Calculated properties

KAlMo₂O₈ (P3̄m1), valence-band holes by r²SCAN + spin-orbit coupling → largest ratio of power factor to scattering time at room temperature 12 ×10¹⁰ W/(m K² s), largest ratio of power factor to scattering time at 600 K 27 ×10¹⁰ W/(m K² s), largest ratio of power factor to scattering time at 900 K 33 ×10¹⁰ W/(m K² s)